Computed values

| compound | symmetry | system | theory | vacuum work function [eV] |
|---|---|---|---|---|
| V2W(01-11) surface | P-3m1 | - | r2SCAN meta-GGA | 4.9 |
| LiTa3Os4(101) surface | I4/mmm | - | r2SCAN meta-GGA | 4.3 |
| MnCo2B(201) surface | Pnma | - | r2SCAN meta-GGA | 4.4 |
| Sc3ZrN4(201) surface | Cmmm | - | r2SCAN+rVV10 | 2.3 |
| SnGe2(103) surface | Pmma | - | r2SCAN meta-GGA | 4.7 |
| HfZr2P | P42/n | (101) surface | r2SCAN meta-GGA | 3.5 |
| Ta2Os5GeB2 | P4/mbm | (110) surface | DFT (PBEsol) | 4.7 |
| LiTaAl2(001) surface | P4/mmm | - | DFT (PBEsol) | 3.1 |